Calculated properties

We ran GGA-PBEsol on BeAg2SnTe4 in I-42m and found that its formation energy is -0.1 eV per atom. We ran MACE-MPA-0 (machine-learned potential) on substitutional Cr on the Zn site (Cr_{Zn}) in Ti2ZnN MAX phase (1 in 8) and found that its substitution energy is 1.3 eV. When Hf2PdCu2 in P4/mbm is calculated with HISS, the calculated band gap is 0.0 eV. When Ta3MoIr8Co4 in Cm is calculated with HSE, the volume is 14 Å³ per atom. We ran HSE06+D3(BJ) on HfZrTi2Sn2S12 in P1 and found that its calculated band gap is 1.3 eV. We ran HSE06+D3 on a sheet of Ag2HfCl6 in P-31m (3 layers) and found that its cleavage energy is 0.1 J/m². We ran PET-MAD-S 1.6 (machine-learned potential) on a neutral missing Ge atom (v_{Ge}) in ordered Hf0.5Zr0.5Ge in R-3m (52-atom cell, from the pure elements) and found that its formation energy is 2.2 eV. We ran HSE on a neutral missing Pt atom (v_{Pt}) (site 3 of 5) in NbMnPt14 in P4/mmm (32-atom cell) and found that its density of states within about 0.4 eV of the Fermi level is 0.643 states/eV per atom, its spin polarisation near the Fermi level is -20.28 % and its largest spin moment on one atom is 4.376 μB. When LaYInGa in F-43m is calculated with optB88-vdW, the density of states within about 0.2 eV of the Fermi level is 0.534 states/eV per atom and the mean Fermi velocity is 4.094 10⁵ m/s. We ran GGA-PBEsol on ZrTi6Sn2Si2 in R3m and found that its density of states within about 0.4 eV of the Fermi level is 0.998 states/eV per atom and its energy of mixing from ZrTi6Sn4 and ZrTi6Si4 in the R-3m structure is 46.14 meV/atom. We ran DFT-LDA on a neutral missing N atom (v_{N}) (site 3 of 3) in Nb4WCr3N4 in Amm2 (24-atom cell, from the pure elements) (remark: doubtful: it includes the strain energy of another functional's geometry) and found that its formation energy is 3.4 eV. We ran HSE on the neutral Rh self-interstitial (Rh_{i}) in La6RhSn2 in P31m (27-atom cell) and found that its density of states within about 0.4 eV of the Fermi level is 0.779 states/eV per atom. We ran GGA-PBEsol on substitutional K on the La site (K_{La}) (next to 4 Ga and 8 Si) in La2GaSi3 in Fmmm (12.5% K) and found that its density of states within about 0.4 eV of the Fermi level is 0.527 states/eV per atom. When neutral C in an interstitial position (C_{i}) in Nb5Mo4Al in P4/mmm (40-atom cell) is calculated with r²SCAN, the density of states within about 0.4 eV of the Fermi level is 0.650 states/eV per atom. When LaCoPdP2 in P4/nmm is calculated with r²SCAN+rVV10, the formation energy is -1.1 eV per atom. We ran MS1 on Lu3Sc3Se4S4 in P-1 and found that its density of states within about 0.4 eV of the Fermi level is 0.275 states/eV per atom.